DFT results

InB₂N₃ (space group P3m1)
functional: rev-vdW-DF2
formation energy from the elements: -0.1 eV per atom

Ni2CuSn (space group Pmm2)
functional: vdW-DF-cx
formation energy from the elements: -0.1 eV per atom

AlIn₃P₄ (space group P4̄3m)
functional: MS2
formation energy from the elements: -0.4 eV per atom

Sn₂Pb₃Ge₅ (space group I4̄m2)
functional: SCAN
formation energy from the elements: 0.2 eV per atom

In2SeS (space group Pnma)
functional: DFT-LDA
remark: doubtful: it includes the strain energy of another functional's geometry
formation energy from the elements: -0.5 eV per atom

Ni5Ga3 (space group Cmmm)
functional: DFT (PBE)
remark: doubtful: it includes the strain energy of another functional's geometry
formation energy from the elements: -0.4 eV per atom

Sc₂Ga₂SbN₅ (space group I4̄m2)
functional: DFT (PBEsol)
formation energy from the elements: -0.6 eV per atom

NaLiS₂ (space group P6̄m2)
functional: TPSS
remark: doubtful: it includes the strain energy of another functional's geometry
formation energy from the elements: -0.9 eV per atom